With r²SCAN+rVV10, we obtain for the etch step (*O)SiF3 + HF(g) + NH3(g) → *OH + NH3(g) + SiF4(g) (HF breaking the last Si-O back bond, with NH3 as the proton's relay; once the site has reacted with 2 HF) on α-cristobalite SiO2(101) with 4.9 F per nm² (1.63 nm² cell) (remark: not checked against measurements) an overall reaction energy (isolated reactants to isolated products) of -0.18 eV, a ΔE_rxn from isolated reactants to adsorbed products (before desorption) of -1.42 eV and an energy cost of releasing both volatile products from the surface into the gas phase of 1.24 eV.
With rev-vdW-DF2, we obtain for the reaction SiH3Cl* → SiH2Cl* + H* on Co/Si-terminated CoSi(100) precovered with 2.6 acac per nm² (1.56 nm² cell, acac: acetylacetonate) (remark: not checked against measurements) a ΔE_rxn (species adsorbed separately) of -0.46 eV.
With rev-vdW-DF2, we obtain for the reaction Zr(CH3O)(MeCp)(CH3)* → Zr(CH3O)(CH3)* + (MeCp)* on Si-terminated ZrSi2(021) (axes c < a < b) (remark: this method puts whole depositions too far uphill) a ΔE_rxn (species adsorbed separately) of 0.80 eV.
Calculations on the reaction Hf(CH3)2Cp2* → Hf(CH2)(CH3)Cp2* + H* on Si-terminated HfSi(210) (axes b < c < a) with rev-vdW-DF2 (remark: this method puts whole depositions too far uphill) yield a ΔE_rxn (species adsorbed separately) of -0.41 eV.
With RPBE//rev-vdW-DF2, we obtain for the reaction Al(iPr-amd)(CH3)* → Al(CH3)* + iPr-amd* on Co(0001) (iPr-amd: N,N'-diisopropylacetamidinate) (remark: this method puts whole depositions too far uphill) a ΔE_rxn (species adsorbed separately) of 0.46 eV.
Calculations on CHCHCCHCH(ads) → CHCHCCHC(ads) + H(ads) on Al-terminated NiAl(100) with optB88-vdW//rev-vdW-DF2 (remark: not checked against measurements) yield a ΔE_rxn (species adsorbed separately) of 0.89 eV.
With optB88-vdW//rev-vdW-DF2, we obtain for the reaction CH2C(O)CHCC* → CHC(O)CHCC* + H* on Rh(100) (remark: not checked against measurements) a ΔE_rxn (species adsorbed separately) of 0.43 eV.
Calculations on the etch step (*Si)2(*SiI)SiI + Br(g) → (*Si)2SiIBr + *SiI• (Br• breaking the Si-Si dimer bond) on Si(100)-(2×1) slab fully I-capped at the dimers, one I per dimer atom (1.18 nm² surface cell) with HSE06-D3(BJ)//r²SCAN+rVV10 with a ωB97M-V cluster correction (remark: not checked against measurements; a ligand bridges two atoms, which the equation doesn't show; includes the strain of a crowded layer; without the halogen atom's spin-orbit coupling) yield a ΔE_rxn (separated reactants → product) of 0.34 eV.
Calculations on the reaction Si-O + HBr → Si-Br + H-O of one molecule with one Si-O bond in non-crystalline SiOCN with 11 atom % H (represented by Si₄₀O₄₀N₁₈C₁₀H₁₄) (one representative site, d(Si–O) = 1.64 Å, ∠Si–O–Si = 120°, attacked Si bound to 2 O + 2 C, leaving O to 2 Si) with r²SCAN+rVV10 (remark: this method missed its lab check on reaction energies; the glass is a bond-switching model) yield a ΔEr with respect to the isolated gas molecule and the empty glass host (exothermic if < 0) of 1.76 eV.
Calculations on the reaction Ni(EtCp)2* → Ni(EtCp)* + (EtCp)* on Ni/Si-terminated NiSi(010) (axes b < a < c) with RPBE//rev-vdW-DF2 (remark: this method puts whole depositions too far uphill; may include a sideways shift of the top layer, which this method favours) yield a ΔE_rxn (species adsorbed separately) of -1.60 eV.
With r²SCAN+rVV10, we obtain for the reaction Zr-O + HBr → Zr-Br + H-O of one molecule with one Zr-O bond in amorphous ZrO2 (at one 2.01 Å bond picked for a low product, with the attacked Zr bonded to 7 O, and the leaving O to 2 Zr at an angle of 146° to the bond) (remark: this method missed its lab check on reaction energies; a learned potential made the glass; other bonds change too; the search is unsure in glasses with a metal; the molecule falls apart with no barrier; the attacked bond doesn't fully break) a ΔEr with respect to the isolated gas molecule and the empty glass host (exothermic if < 0) of -0.49 eV.
Calculations on the reaction SiH3CH3* → SiH2CH3* + H* on Si-terminated CoSi2(111) precovered with 2.7 Me-amd per nm² (1.49 nm² cell, Me-amd: N,N'-dimethylacetamidinate) with optB88-vdW//rev-vdW-DF2 (remark: not checked against measurements; the layer rearranges into a lower form than its reference; an adsorbed state may be short-lived; the layer has a lower arrangement that the search missed) yield a ΔE_rxn (species adsorbed separately) of -0.68 eV.